DFT results

We ran GGA-PBEsol on a 5-atom Ni cluster on α-cristobalite SiO2(101) with 2.4 OSiMe3 and 2.4 OH per nm² (unreacted with the surface) (remark: the same calculation in r2SCAN+rVV10 missed its lab check; may include a change of the surface itself; an atom lies within the surface; rests on an intact structure that is metastable against reacting with the surface; the flat form isn't level) and found that its energy of the heaped or upright form less the flat-lying form is -0.47 eV.